Simulation summary

- Hf_Zn with added H near the a-Al2O3/a-InGaZn4O7 interface, z = 2.3 Å into amorphous InGaZn4O7, with z = 0 at interface 1: HSE06 hybrid DFT (remark: one site in one model; its depth differs with its charge; not checked against measurements) binding energy (positive if bound) relative to interstitial H 6.9 Å into the amorphous InGaZn4O7, Fermi level at the VBM of amorphous InGaZn4O7 -0.72 eV, binding energy (positive if bound) relative to interstitial H 6.9 Å into the amorphous InGaZn4O7, Fermi level at mid-gap of amorphous InGaZn4O7 -0.72 eV